First-principles data

Compound & Symmetry & Case & Method & Magnetic moment [μB/atom] \\
\hline
UHg2 & P6/mmm & (11-20) surface, 7.6 Å film & HSE & 1.14 \\